DFT results

formula; case; method; remark; reactive chemisorption energy, gas-phase reference (negative = exothermic) [eV]
F2 adsorbed on Si(111), with one CH3 on each top Si atom; coverage 0.87 per nm², reacted: split into CH3F (with CH3 from the surface, unbound) and F (on Si), 1 F-F bond opened; rev-vdW-DF2//r2SCAN+rVV10; not checked against measurements; -5.85
benzotriazole adsorbed on bare monoclinic HfO2(-111); coverage 0.76 per nm², reacted: split into C6H4N3 (on Hf) and H (on O), 1 N-H bond opened; rev-vdW-DF2//r2SCAN+rVV10; other products may be lower; -2.24